Simulation summary

With SCAN+rVV10, we obtain for RhClIBr in C2 an energy of mixing from RhClI2 and RhClBr2 in the C2/m structure of 6.319 meV/atom.